At the r2SCAN on r2SCAN+rVV10 geometries level, a surface Ge atom (bonded to 3 Ge, and to C of the adsorbate; 0.4 Å below the adsorbate-free surface's top heavy atom) beside reacted AlMe2Cl (split into CH3AlCl (on Ge) and CH3 (on Ge)) on bare Ge(100) slab with p(2×2) dimer buckling (coverage 0.78 per nm²) (remark: other products may be lower) shows an atoms-in-molecules (AIM) charge on Ge in the ground state of 0.43 e and a Bader charge on Ge in the core-hole state, including the charge of the hole of 0.11 e. According to DFT-r2SCAN, a hydrogen interstitial defect paired with a silicon dopant on a germanium site (H_i–Si_Ge) in rutile germanium dioxide (charge +1, atom: Ge with 6 O at 1.83 to 2.02 Å, 2.4 Å from the defect) has a QTAIM atomic charge of Ge in the ground state of 2.57 e and a change in Ge Bader charge relative to the perfect crystal of -0.01 e.